First-principles data

formula  system  method  mean Bader net atomic charge on zinc [e]  mean Bader net atomic charge on magnesium [e]  mean Bader net atomic charge on oxygen [e]
Mg-doped layered hexagonal ZnO (50% of cation sites, layers held flat)  film constrained in plane to the (0001) net of the wurtzite phase, equibiaxial strain +3%, alloy modeled by one Zn24Mg24O48 SQS  r2SCAN+rVV10  1.29  1.74  -1.52